Simulation summary

crystal & symmetry & method & result \\
\hline
orthorhombic Mg$_2$AgAl & Cmcm & DFT (r2SCAN) & Fermi-level DOS projected onto Ag 4d orbitals (per eV per Ag atom) 0.036; Fermi-level DOS projected onto Al 3p orbitals (per eV per Al atom) 0.38 \\
monoclinic Ba$_2$GeAsP & P2$_1$/m & r²SCAN+rVV10 & small-sphere absorption in water over the 400–700 nm range 16 μm²/μm³; small-sphere absorption in water over the 700–1350 nm range 4.8 μm²/μm³ \\
monoclinic CrHfSe$_4$ & P2/m & r²SCAN+rVV10 & DOS at the Fermi level (SOC included) 0.41 per eV per atom \\
rhombohedral DyH$_2$I & R$\bar{3}$m & r²SCAN+rVV10 shifted to the HSE06 gap & long-wavelength refractive index 2.42; optical permittivity ε$_{opt}$ 5.84; refractive index n (λ = 589 nm) 2.61; long-wavelength Δn 0.086; birefringence at 589 nm 0.182; photon energy hν at the 1 per micron onset of direct absorption 2.68 eV \\
tetragonal ordered ZrNiCuIn$_{0.5}$Al$_{0.5}$ & P$\bar{4}$m2 & DFT (r2SCAN) & Bader volume averaged over Zr sites 13.7 Å^3; Bader volume averaged over Ni sites 16.9 Å^3; Bader volume averaged over Cu sites 15.7 Å^3; Bader volume averaged over In sites 18.5 Å^3; Bader volume averaged over Al sites 10.0 Å^3 \\
orthorhombic W$_2$IrPt & Pmmm & DFT (r2SCAN) & average volume per atom 15 Å^3/atom \\
monoclinic Mn$_3$Fe(PO$_4$)$_4$ & Cm & r²SCAN+U & closest P–O contact distance 1.51 Å; closest Mn–O contact distance 1.86 Å; closest Fe–O contact distance 1.92 Å \\
monoclinic Cs₂EuP₂O₇ & C2/c & r²SCAN shifted to the HSE06 gap & long-wavelength refractive index 1.64; optical permittivity ε$_{opt}$ 2.67; refractive index n (λ = 589 nm) 1.66; long-wavelength Δn 0.025; birefringence at 589 nm 0.025; Abbe coefficient 40 \\
hexagonal Ba$_3$IrN$_3$ & P6$_3$/m & DFT (r2SCAN) & DOS(E$_F$) 0.30 per eV per atom \\
rhombohedral Mn$_2$AlC & R3m & DFT (r2SCAN) & bare conduction-electron plasma energy E$_p$ 2.77 eV; minimum principal-axis bare plasma energy ħω_p,min 2.44 eV; position of the lowest plasmon resonance 13.64 eV; percentage of solar radiation absorbed by an opaque slab 48 %; visible light transmission (VLT) through a 10 nm film 20 %; spectral extent of optical hyperbolicity 0.00 eV \\
monoclinic NaAlH$_3$BP$_2$O$_{10}$ & C2/c & DFT (r2SCAN) & ⟨q$_{Bader}$⟩(Na) 0.91 e; ⟨q$_{Bader}$⟩(Al) 2.62 e; ⟨q$_{Bader}$⟩(H) 0.65 e; ⟨q$_{Bader}$⟩(B) 2.46 e; ⟨q$_{Bader}$⟩(P) 3.90 e; ⟨q$_{Bader}$⟩(O) -1.57 e \\
Y4Ga2Te & I-42d & DFT (r2SCAN) & worst-axis ρ$_{0λ}$ 205 ×10⁻¹⁶ Ω m² \\
triclinic Cu(NO$_3$)$_2$·6H$_2$O & P$\bar{1}$ & r²SCAN+rVV10 & second-order elastic constant C$_{44}$ 10.3 GPa; second-order elastic constant C$_{55}$ 5.2 GPa; second-order elastic constant C$_{66}$ 11.9 GPa; second-order elastic constant C$_{14}$ -2.0 GPa; second-order elastic constant C$_{15}$ 0.2 GPa; second-order elastic constant C$_{16}$ 6.7 GPa \\
orthorhombic MnIr$_2$Al$_8$ & Immm & DFT (r2SCAN) & maximum sphere-projected spin moment 2.58 μ_B \\
C10H18N2O6Zn2 & P21/c & r²SCAN+rVV10 & second-order elastic constant C$_{46}$ 1.0 GPa \\
rhombohedral BaRh$_2$Zn & R3m & DFT (r2SCAN) & bare conduction-electron plasma energy E$_p$ 2.96 eV; minimum principal-axis bare plasma energy ħω_p,min 1.69 eV; position of the lowest plasmon resonance 9.50 eV; localized surface plasmon resonance quality factor −ε$_1$/ε$_2$ at 633 nm 0.04; percentage of solar radiation absorbed by an opaque slab 49 %; visible light transmission (VLT) through a 10 nm film 30 % \\